Computed values

| crystal | system | functional | remark | result |
|---|---|---|---|---|
| neutral complex [WOF<sub>2</sub>(OH)(H<sub>2</sub>O)<sub>2</sub>] in water | octahedral, doublet | ωB97M-V/SMD//B3LYP-D4 with 12 explicit outer waters | - | total intrinsic atomic orbital charge on the outer waters 0.25 e |
| monoclinic ZrO<sub>2</sub>(001) ALD starting surface with 7.5 bridging hydroxyls (OH) per nm² | reaction O-H* + AlMe2Cl → O-AlMeCl* + CH4 (first ligand exchange), 1.07 nm² cell | ωB97M-V//r²SCAN+rVV10 | not checked against measurements | adsorption energy before reaction (negative if bound) -2.27 eV; reaction energy (from the separated reactants to the separated products) -2.26 eV; reaction energy (from the separated reactants to the separated products, at the best site found) -3.88 eV; reaction energy (from the separated reactants to the adsorbed products, before desorption) -2.44 eV; desorption energy of the gaseous product 0.18 eV |